When a Ti_{In}-Zn_{In} pair in bixbyite indium(III) oxide (charge +1, spin 1/2, on the In site with 6 O at a mean 2.19 Å and the In site with 6 O at a mean 2.19 Å, about C1 symmetry, nucleus: In with 6 O at 2.15 to 2.19 Å, 2.16 Å from the atom with the most spin) is calculated with HSE06 (remark: a lower, rearranged state exists; the isotropic part lacks core polarization), the smallest-magnitude principal component of the indium-115 hyperfine interaction is -115 MHz, the intermediate-magnitude principal value of the ¹¹⁵In hyperfine tensor is -117 MHz and the largest-magnitude principal component of the indium-115 hyperfine interaction is -126 MHz.